Computed values

crystal; space group; system; theory; volumetric change [%]
rutile niobium dioxide; P4_2/mnm; P = 9 GPa; DFT-r2SCAN; -3.222
W2AuAl5; P4/mmm; P = 10 GPa; DFT-PBE; -5.558
KCsClI; P4/mmm; P = 0.5 GPa; DFT-PBEsol; -3.724
AuCo4In3; P-6m2; P = 2.5 GPa; DFT-PBEsol; -2.481
alpha-Si3N4; P31c; at 6 GPa; DFT-PBE; -2.575
SnGe; I-4m2; P = 4 GPa; DFT-PBEsol; -5.109
W3MoS8; P-6m2; P = 8 GPa; PBE+D3(BJ); -9.326
HgSiBi2; P3m1; P = 3 GPa; DFT-PBEsol; -6.324